NbMoN2 [P-6m2], (0001) biaxial strain, ε = +1%
functional: DFT (r2SCAN)
density of states within about 0.2 eV of the Fermi level: 0.496 states/eV per atom
mean Fermi velocity: 3.709 10⁵ m/s
energy relative to the unstrained cell: 4.569 meV/atom
mean in-plane stress, positive in tension: 6.658 GPa

Li6PBi [P-6m2], (0001) biaxial strain, ε = +0.75%
functional: DFT (PBE)
remark: without LO-TO splitting
highest zone-center phonon frequency: 469 cm-1